Calculated properties

amorphous indium gallium zinc oxide with an atomic ratio of In:Ga:Zn = 1:1:2, O atom (bonded to 1 In and 2 Ga; 3.39 Å from the defect) at an O vacancy (charge +2; the missing O was bonded to 2 Ga and 1 Zn; nearest metals Zn at 2.6 Å, Ga at 2.9 Å, Ga at 3.0 Å, Zn at 3.1 Å and Zn at 3.2 Å) by r2SCAN (remark: not checked against measurements; a learned potential made the glass; includes a lasting rearrangement of the glass; without the cell's charged background, about 0.2 eV higher per unit of positive charge; with the core hole its sign may differ) -> initial-state ΔBE(O 1s) vs. the O mean in the defect-free film 0.81 eV, defect-induced initial-state shift in the O 1s binding energy of the same atom 0.03 eV
hexagonal La2O3 (P-3m1), Al on La's site next to F on O's site, charge +1, at a 6-fold site of O, Cs symmetry, local vibrational mode: the highest of 4, mainly a stretch of O-Al by HSE06 at r²SCAN's lattice (remark: its lab check passed, but had no case like this) -> harmonic frequency calculated in the 70-atom host supercell with one k-point 676 cm^-1
V_Ga near the interface of Al2O3 with the (110) face of In0.5Ga0.5As, at 1.0 Å into In0.5Ga0.5As off interface 1, the In0.5Ga0.5As (110) upper face bordering Al2O3, with bonds to 3 As and 1 O by TASK (remark: one site in one model; one charge is only metastable; the defect moves or rebonds away from this site; includes a wider rearrangement of the stack; not converged with the cell's size; the same calculation in HSE06 missed its lab check) -> defect transition level (+3/+2) above E_V of In0.5Ga0.5As -0.65 eV, defect transition level (+3/+1) above E_V of In0.5Ga0.5As -0.56 eV, defect transition level (+2/+1) above E_V of In0.5Ga0.5As -0.46 eV
amorphous GaZnO_x (Ga/Zn = 1/5), O atom (bonded to 2 Ga and 1 Zn; 3.09 Å from the defect) at interstitial H (charge +1; as a hydroxyl; nearest metals Ga at 2.5 Å, Zn at 2.6 Å, Zn at 2.9 Å, Zn at 2.9 Å and Zn at 3.0 Å) by r2SCAN (remark: not checked against measurements; a learned potential made the glass; without the cell's charged background, about 0.2 eV higher per unit of positive charge; with the core hole its sign may differ) -> initial-state ΔBE(O 1s) vs. the O mean in the defect-free film 0.27 eV, defect-induced initial-state shift in the O 1s binding energy of the same atom 0.14 eV
aqueous H2O2 oxidation, with HF participating, of the Ge–Si bond in a cluster mimicking SiGe (Ge(SiH3)2(OH)-SiH3), extra explicit H2O: 3, etchant: 1 M and preassociated, oxidation: multistep by PBE0-D3(BJ)/SMD//B3LYP-D4 (remark: this method missed its lab check) -> G_rel of the reactant complex (RC) at 25 °C, with the infinitely separated reactants set to zero 11.7 kJ mol⁻¹, Gibbs free energy of the first transition state (Si-F bond formation) relative to the separated reactants at 25 °C 67.1 kJ mol⁻¹, relative Gibbs free energy of Int1 (bond unbroken, 25 °C, separated reactants = 0) 44.6 kJ mol⁻¹, ΔG(isolated reactants → transition state 2) for cleavage of the Ge–Si bond at 25 °C 65.0 kJ mol⁻¹, free-energy change at 25 °C from the separated reactants to the second intermediate (in which the bond is broken and the site left vacant) 35.7 kJ mol⁻¹, Gibbs energy of the third transition state relative to the separated reactants (Ge-O forms, O-O breaks and 3 H transfers, 25 °C) 78.2 kJ/mol
SiHCl3* dissociation into SiHCl2* and Cl* on Si-terminated NbSi2(10-12) with 16.3 preadsorbed F atoms per nm², 1.53 nm² surface supercell by harmonic transition-state theory on optB88-vdW//rev-vdW-DF2 (remark: the same calculation in rev-vdW-DF2 missed its lab check on clean surfaces' barriers; the layer has a lower arrangement that the search missed; the barrier may be too high, as the path starts above the reactants' lowest state; the surface itself rearranges; the layer rearranges into a higher form than its reference, and a lower one may exist; may include a further rebuilding of the surface) -> log10(reaction probability per collision from the gas) at 300 °C, site blocking by the layer ignored -39.4
TaAl3 (tantalum trialuminide) (I4/mmm), TiAl3-type (D022) structure, pulled in tension along [100] under a constant hydrostatic pressure of 8 GPa, other stresses allowed to relax, with stress and strain zeroed at the pressurized state by r2SCAN -> transverse strain ε_⊥ orthogonal to [010] and the load under an applied tensile strain of 1% -0.1 %, transverse strain ε_⊥ orthogonal to [010] and the load under an applied tensile strain of 2.5% -0.3 %, transverse strain ε_⊥ orthogonal to [010] and the load under an applied tensile strain of 5% -0.5 %, transverse strain ε_⊥ orthogonal to [010] and the load under an applied tensile strain of 7.5% -0.6 %, transverse strain ε_⊥ orthogonal to [010] and the load under an applied tensile strain of 10% -0.6 %, transverse strain ε_⊥ orthogonal to [010] and the load under an applied tensile strain of 12.5% -0.4 %
Al8SbAs7 (F-43m), Mg interstitial (Mg_i), atomically ordered alloy by HSE06 -> d_NN(Mg–As) at q = +2 2.53 Å
wurtzite GaN (P63mc), In on Ga's site next to a vacancy of N, in its lowest form at each charge by r2SCAN (remark: not checked against measurements) -> lowest principal value of the defect elastic dipole, q = +1, Fermi energy at the valence-band maximum (expansion positive) 3.1 eV, middle principal elastic dipole moment at charge +1, Fermi level at VBM (sign convention: positive expands the crystal) 6.7 eV, largest elastic dipole eigenvalue at charge +1, Fermi energy at the valence-band maximum (positive if the lattice expands) 7.9 eV
near-interfacial V_O defect with one H atom added, a-HfO2 on a-SiO2, in the amorphous SiO2, 0.8 Å away from interface 1 by r2SCAN (remark: one site in one model; includes a wider rearrangement of the stack; not checked against measurements) -> E_bind of H (isolated-atom reference, positive = stable against loss of the atom), same charge -1 with and without the atom 4.26 eV, binding energy with respect to atomic H (positive = exothermic binding) at E_F = E_C of amorphous HfO2 3.04 eV
bilayer of GaSe-type GaInTe2 (Te-Ga-In-Te from the bottom) sliding from AbbA BaaB to AbbA CbbC stacking, stacking notation starts at the bottom, capitals mark anions by r²SCAN+rVV10 (remark: not checked against measurements) -> magnitude of the electrostatic potential step across a lone GaSe-type GaInTe2 layer on this lattice 0.125 V, change in electrostatic potential difference across the slab (vacuum above minus vacuum below) -18.6 mV, switchable 2D polarization (half the absolute change in out-of-plane dipole moment per unit area) 0.082 pC/m, interlayer binding energy (in AbbA BaaB stacking) 14.42 meV/Å², ΔE_slide out of AbbA BaaB stacking 20.04 meV per unit cell, sliding barrier per area (out of AbbA BaaB stacking) 1.327 meV/Å²
gas-phase reaction Hf(CH3O)(MeCp)2(CH3) + cyclo[OSiH2OSiH2OSiH2] → Hf(OSiH2OSiH2OSiH2(cyclo[C(CH3)CHCHCHCH]))(CH3O)(MeCp)(CH3), second reactant: a molecular model of a siloxane ring of three Si; surface modeled: silica by PBE0-D3(BJ)//ωB97X-D3(BJ) (remark: not checked against measurements; a far lower saddle may exist) -> activation enthalpy ΔH‡ at 298 K for the singlet pathway from isolated reactants 150.4 kJ mol⁻¹
amorphous indium gallium zinc oxide with an atomic ratio of In:Ga:Zn = 3:1:1, O atom (bonded to 3 In and 1 Ga; 3.40 Å from the defect) at interstitial H (charge -1; as a hydroxyl; nearest metals Ga at 2.5 Å, In at 2.7 Å, Ga at 2.7 Å, In at 2.9 Å and Ga at 3.1 Å) by r2SCAN (remark: not checked against measurements; a learned potential made the glass; it may ionize in a larger cell; metals trap two of the electrons, and in HSE06 such forms are almost never as stable as charge +1; includes a lasting rearrangement of the glass; without the cell's charged background, about 0.2 eV higher per unit of positive charge; with the core hole its sign may differ) -> initial-state ΔBE(O 1s) vs. the O mean in the defect-free film -0.13 eV, defect-induced initial-state shift in the O 1s binding energy of the same atom 0.17 eV
the reaction Ni(CH2CHCH2)(Cp)* → Ni(CH2CHCH2)* + (Cp)* on Ni/Si-terminated NiSi(111) precovered with 2.6 N(CH3)2 per nm², 1.16 nm² cell by harmonic transition-state theory on RPBE//rev-vdW-DF2 (remark: the layer rearranges into a higher form than its reference, and a lower one may exist; the barrier may be too high, as the path starts above the reactants' lowest state; may be too fast, as any rise to the separated fragments isn't counted; the reactant is unbound in this method, so this means little) -> log10 k_fwd (s⁻¹) at 200 °C 5.1, log10 k_fwd (s⁻¹) at 300 °C 6.4, log10 k_fwd (s⁻¹) at 400 °C 7.4
surface reaction SiH(CH3)3_ads → Si(CH3)3_ads + H_ads on Ir(111) with 7.8 × 10¹⁴ cm⁻² of preadsorbed Cl, 1.03 nm² surface supercell by rev-vdW-DF2 (remark: the search may have missed a lower arrangement of the layer) -> d(Si–H) at the transition state for the bond being cleaved 1.85 Å, magnitude of the imaginary frequency at the transition state in the rigid-slab approximation 43 cm^-1, net Bader charge of the adsorbate at the transition state 0.36 e, ZPE correction to the forward barrier 0.01 eV
single Ge vacancy in the near-interface region of GeO2 on (001)-oriented Ge, distance to interface 2 = 0.1 Å, in a-GeO2, nearest neighbors 1 × Ge, 3 × O by HSE06 (remark: one site in one model; the defect moves or rebonds away from this site) -> net spin magnetic moment in charge state -2 0.00 μB, shortest O-Ge internuclear distance across the vacancy with the defect in charge state -2 1.74 Å
Co substituting for Mo at the (114)[1-10] symmetric tilt grain boundary in C11b MoSi2, one solute atom per 0.81 nm² by PBEsol (remark: not checked against measurements; the fracture surfaces are metastable) -> Rice-Wang ΔW_sep per solute, most favorable free-surface site on either side of the fracture (< 0 embrittling) -1.19 eV
clean InP(110), reaction H2Se(g) → SeH* + H* (dissociative adsorption; SeH goes to the In atom and H to the P atom) at two bonded surface atoms (bare In and bare P), 1.47 nm² cell by RPBE//r²SCAN+rVV10 (remark: not checked against measurements) -> pre-reaction adsorption energy, negative when bound -0.34 eV, energy of reaction, from isolated reactants to product -0.81 eV
Au on Si's site near the interface of pseudomorphic Si0.75Ge0.25 on Si(001), 2.0 Å into the Si from interface 1, at a site bonded to 4 Si by HSE06 (remark: one site in one model) -> net spin magnetic moment in charge state 0 1 μB, nearest-neighbour distance of the Au atom (Au–Si), q = 0 2.400 Å, intrinsic atomic orbital charge, Au atom, q = 0 0.62 e, Hirshfeld spin population of the most spin-polarized atom, Si, charge state 0 0.19 μB
zinc blende AlN with In on 12.5% of the cation sites and La on 12.5% of the cation sites, stress-free, one quasi-random Al36In6La6N48 cell by LDA (remark: not checked against measurements) -> a-axis length 4.552 Å
amorphous InGaO_x (In/Ga = 2/1), In atom (bonded to 5 O; 3.33 Å from the defect) at interstitial H (charge +1; as a hydroxyl; nearest metals In at 2.5 Å, In at 2.6 Å, Ga at 2.6 Å, In at 3.0 Å and In at 3.3 Å) by r2SCAN (remark: not checked against measurements; a learned potential made the glass; without the cell's charged background, about 0.2 eV higher per unit of positive charge; with the core hole its sign may differ) -> initial-state ΔBE(In 1s) vs. the In mean in the defect-free film 0.20 eV, defect-induced initial-state shift in the In 1s binding energy of the same atom 0.07 eV
InGaZnO4 with an amorphous structure, reaction Zn-O + NH3 → Zn-NH2 + H-O of one molecule with one Zn-O bond, at one 1.97 Å bond picked for a low transition state, with the attacked Zn bonded to 5 O, and the leaving O to 2 Zn, 1 Ga and 1 In at angles of 91°, 104° and 148° to the bond by PBE0-D3(BJ) on r²SCAN+rVV10 geometries (remark: not checked against measurements; a learned potential made the glass; other bonds change too; the search is unsure in glasses with a metal; includes a lasting rearrangement of the glass) -> encounter complex energy relative to the infinitely separated molecule and glass -0.64 eV
amorphous In-Zn oxide (In:Zn = 1:5), O atom (bonded to 1 In and 3 Zn; 2.91 Å from the defect) at an O vacancy holding two H (charge 0; as two H on metals; the missing O was bonded to 2 In and 2 Zn; nearest metals Zn at 1.9 Å, In at 2.2 Å, In at 2.5 Å, Zn at 2.7 Å and Zn at 3.6 Å) by r2SCAN (remark: not checked against measurements; a learned potential made the glass; with the core hole its sign may differ) -> initial-state ΔBE(O 1s) vs. the O mean in the defect-free film 0.34 eV, defect-induced initial-state shift in the O 1s binding energy of the same atom 0.33 eV
8-formula-unit PbTiO3 perovskite supercell with 2 Zr substituted for Ti, single SQS, zero stress, space group P4mm by PBEsol (remark: not checked against measurements; functionals give different forms of the perovskite cell) -> lowest optical phonon frequency ω(Γ) for the 40-atom cell with no LO-TO correction 43 cm^-1, highest optic-mode wavenumber at the Brillouin-zone centre (cell of 40 atoms, LO–TO splitting omitted) 834 cm^-1